Calculated properties

formula; functional; remark; reaction energy with each species adsorbed separately [eV]
*CH3C → *CH2C + *H over Mo(110); optB88-vdW//rev-vdW-DF2; not checked against measurements; -0.08
elementary step *Al(N(CH3)2)2I → *Al(N(CH3)2)I + *N(CH3)2 over the Al–Sc-terminated Al3Sc (111) facet; RPBE//rev-vdW-DF2; this method puts whole depositions too far uphill; -0.06